Computed values

Sc$_5$AsSe$_5$(1 0 0) slab in C2/m, no. 12, film thickness 17.1 Å | DFT-HSE06 | D(E) averaged from about 0.2 eV below to about 0.2 eV above E$_F$: 0.331 states/eV per atom
scandium cobalt silicide (Sc$_3$Co$_2$Si$_4$) in C2/m, no. 12 | DFT-r2SCAN | D(E) averaged from about 0.2 eV below to about 0.2 eV above E$_F$: 0.548 states/eV per atom
Mg$_4$Pd$_5$Au intermetallic in P4/mmm, no. 123, (1 1 0) facet, film thickness 6.8 Å | r2SCAN+rVV10 | D(E) averaged from about 0.2 eV below to about 0.2 eV above E$_F$: 0.304 states/eV per atom
SrIr4In6 in I-42m, (001) surface, 5.0 Å film | DFT-PBEsol | D(E) averaged from about 0.2 eV below to about 0.2 eV above E$_F$: 1.025 states/eV per atom
barium magnesium germanide (BaMg$_2$Ge$_2$), film with its surfaces parallel to the (100) planes, around 9 angstroms thick, outermost magnesium swapped out for cadmium | vdW-DF3-opt2 | D(E) averaged from about 0.2 eV below to about 0.2 eV above E$_F$: 0.398 states/eV per atom
lanthanum gold germanide (LaAuGe) in P$\bar{6}$m2, no. 187, (11$\bar{2}$0) facet, film thickness 6.6 Å | DFT-r2SCAN | D(E) averaged from about 0.2 eV below to about 0.2 eV above E$_F$: 0.500 states/eV per atom
Y4Sc3 in I4/mmm, (101) surface, 13.6 Å film | DFT-PBEsol | D(E) averaged from about 0.2 eV below to about 0.2 eV above E$_F$: 1.823 states/eV per atom
MoPd3 in I4/mmm, (100) surface, 7.7 Å film | DFT (LDA) | D(E) averaged from about 0.2 eV below to about 0.2 eV above E$_F$: 1.042 states/eV per atom